Calculated properties

At the PET-OMat-S (machine-learned potential) level, CaNi3Si2 in P6/mmm (-2% biaxial strain in the (10-10) plane) shows an E_strained − E_unstrained of 9.323 meV atom⁻¹ and a mean in-plane stress (negative in compression) of -5.451 GPa.
At the SevenNet-0 (machine-learned potential) level, D019 Ti3Al ([1-100]–[0001] shear strain: +3.6%) shows an E_strained − E_unstrained of 1.453 meV atom⁻¹ and a τ_shear of 0.756 GPa.
At the DFT (PBEsol) level, Al2InGa5As7Sb in Pm (-0.5% uniaxial strain along [001]) shows an E_strained − E_unstrained of 0.226 meV atom⁻¹ and a uniaxial stress (+ tensile, − compressive) of -0.555 GPa.
At the PET-OMAD-S+D3(BJ) (machine-learned potential) level, F2 O3 Te2 in P-1 (uniaxial [100] strain of +3.6%) shows an E_strained − E_unstrained of 2.135 meV atom⁻¹ and a uniaxial stress (+ tensile, − compressive) of 1.367 GPa.
According to PET-OMat-S+D3(BJ) (machine-learned potential), Mo3 S4 Se2 in Cm (under biaxial strain of +3% in the (001) plane, other dimensions fixed) has an E_strained − E_unstrained of 14.57 meV atom⁻¹ and a mean in-plane stress (negative in compression) of 4.091 GPa.
At the DFT (PBEsol) level, Ge2Si7C in Imm2 (+1.5% shear strain between [010] and [100]) shows an E_strained − E_unstrained of 0.620 meV atom⁻¹ and a τ_shear of 0.722 GPa.
At the PET-MAD-S 1.6 (machine-learned potential) level, Sn1 Ti3 in Pm-3m ([110]–[001] shear strain: +1.12%) shows an E_strained − E_unstrained of 0.392 meV atom⁻¹ and a τ_shear of 0.674 GPa.
At the r2SCAN meta-GGA level, In1 N1 in P42/mnm (under biaxial strain of -1% in the (001) plane) shows an E_strained − E_unstrained of 1.943 meV atom⁻¹ and a mean in-plane stress (negative in compression) of -1.718 GPa.
According to r2SCAN meta-GGA, Pt1 S1 in P42/m ([100]–[001] shear strain: +0.75%) has an E_strained − E_unstrained of 0.145 meV atom⁻¹ and a τ_shear of 0.358 GPa.
At the PET-OMAD-S (machine-learned potential) level, As1 Ga6 N2 P3 in P3m1 ([1-100]–[0001] shear strain: +4.5%) shows an E_strained − E_unstrained of 4.630 meV atom⁻¹ and a τ_shear of 1.820 GPa.
At the PET-OMat-S (machine-learned potential) level, Br6 Cr1 Cs2 in Fm-3m (uniaxial [110] strain of +3%) shows an E_strained − E_unstrained of 0.839 meV atom⁻¹ and a uniaxial stress (+ tensile, − compressive) of 0.247 GPa.
According to Tersoff (force field), 87R-SiC (under biaxial strain of +1.6% in the (0001) plane) has an E_strained − E_unstrained of 9.473 meV atom⁻¹ and a mean in-plane stress (negative in compression) of 8.904 GPa.
According to DFT (PBEsol), Hg1 S3 Se2 Zn4 in Imm2 (under biaxial strain of -2.4% in the (100) plane) has an E_strained − E_unstrained of 9.816 meV atom⁻¹ and a mean in-plane stress (negative in compression) of -2.934 GPa.
According to DFT (PBEsol), Hg5 Se4 Te1 in P3m1 (uniaxial [0001] strain of -0.5%) has an E_strained − E_unstrained of 0.144 meV atom⁻¹ and a uniaxial stress (+ tensile, − compressive) of -0.295 GPa.
According to PET-OMat-S (machine-learned potential), CdSc2Zr in P4/mmm (+0.75% biaxial strain in the (001) plane) has an E_strained − E_unstrained of 0.533 meV atom⁻¹ and a mean in-plane stress (negative in compression) of 0.508 GPa.
According to PET-OMAD-S (machine-learned potential), F7 K3 Mg2 in I4/mmm (under biaxial strain of -3% in the (001) plane, other dimensions fixed) has an E_strained − E_unstrained of 12.40 meV atom⁻¹ and a mean in-plane stress (negative in compression) of -5.198 GPa.
According to PET-OMat-S (machine-learned potential), As3 In7 P2 Sb2 in R3m (uniaxial [0001] strain of +1.5%) has an E_strained − E_unstrained of 1.588 meV atom⁻¹ and a uniaxial stress (+ tensile, − compressive) of 1.126 GPa.
At the DFT (PBEsol) level, SC16 GaAs in Pa-3 (uniaxial [111] strain of -4.5%) shows an E_strained − E_unstrained of 15.16 meV atom⁻¹ and a uniaxial stress (+ tensile, − compressive) of -5.202 GPa.
At the r2SCAN meta-GGA level, BaMoS4 in I41/a (+0.8% biaxial strain in the (001) plane) shows an E_strained − E_unstrained of 0.470 meV atom⁻¹ and a mean in-plane stress (negative in compression) of 0.372 GPa.
At the PET-OMat-S (machine-learned potential) level, Au2 Pd1 Y4 Zn1 in R-3m (uniaxial [11-20] strain of +1%) shows an E_strained − E_unstrained of 0.529 meV atom⁻¹ and a uniaxial stress (+ tensile, − compressive) of 0.744 GPa.
According to DFT-LDA, I2 Pd1 Te1 in P21/m ([100]–[010] shear strain: +2.25%) has an E_strained − E_unstrained of 0.922 meV atom⁻¹ and a τ_shear of 0.453 GPa.
According to r2SCAN+D3(BJ), CO2 in Pa-3 (+1.5% uniaxial strain along [110]) has an E_strained − E_unstrained of 0.269 meV atom⁻¹ and a uniaxial stress (+ tensile, − compressive) of 0.295 GPa.
According to PET-OMat-S (machine-learned potential), Al4 Ba1 Ge4 Sr1 in Cmmm ([100]–[001] shear strain: +3%) (remark: doubtful: it relaxed to a cell whose proportions differ from the given one's by over 8%) has an E_strained − E_unstrained of 1.572 meV atom⁻¹ and a τ_shear of 0.780 GPa.
At the r2SCAN meta-GGA level, monoclinic AlNbO4 (uniaxial [010] strain of +0.75%) shows an E_strained − E_unstrained of 0.577 meV atom⁻¹ and a uniaxial stress (+ tensile, − compressive) of 2.097 GPa.
According to TM, Cl6 Mg2 Pb1 in P-31m (under biaxial strain of +3% in the (0001) plane, other dimensions fixed) has an E_strained − E_unstrained of 12.41 meV atom⁻¹ and a mean in-plane stress (negative in compression) of 2.644 GPa.
According to SevenNet-l3i5 (machine-learned potential), Co1 Sn2 in I4/mcm (under biaxial strain of +1.6% in the (100) plane) has an E_strained − E_unstrained of 3.431 meV atom⁻¹ and a mean in-plane stress (negative in compression) of 1.792 GPa.
At the PET-OMat-S (machine-learned potential) level, Ag3 Cl5 in C2/m (uniaxial [010] strain of +3%, laterally clamped) (remark: doubtful: it relaxed to a cell whose proportions differ from the given one's by over 8%) shows an E_strained − E_unstrained of 0.535 meV atom⁻¹ and a uniaxial stress (+ tensile, − compressive) of 0.211 GPa.
At the OFR2 level, AlAsSSe3 in P1 (+0.8% uniaxial strain along [010]) shows an E_strained − E_unstrained of 0.021 meV atom⁻¹ and a uniaxial stress (+ tensile, − compressive) of 0.118 GPa.
According to PBEsol+D3(BJ), tetradymite (Bi2Te2S) ([1-100]–[0001] shear strain: +2.25%) has an E_strained − E_unstrained of 1.905 meV atom⁻¹ and a τ_shear of 0.867 GPa.
According to MACE-MPA-0 (machine-learned potential), Al1 Ni4 U1 in F-43m (under biaxial strain of +2% in the (001) plane) has an E_strained − E_unstrained of 5.596 meV atom⁻¹ and a mean in-plane stress (negative in compression) of 3.169 GPa.
According to PET-OMAD-S (machine-learned potential), In1 O3 Si1 in P-31m (uniaxial [1-100] strain of -3%) has an E_strained − E_unstrained of 6.713 meV atom⁻¹ and a uniaxial stress (+ tensile, − compressive) of -5.327 GPa.
At the PET-OMAD-S (machine-learned potential) level, atokite (Pd3Sn) (under biaxial strain of +3% in the (111) plane) shows an E_strained − E_unstrained of 20.78 meV atom⁻¹ and a mean in-plane stress (negative in compression) of 6.496 GPa.